Computed values

When HfMoTiN3 (Imm2) (on the lattice of HfZrTiN3) is calculated with PBE+rVV10L, the density of states within about 0.2 eV of the Fermi level is 0.444 states/eV per atom.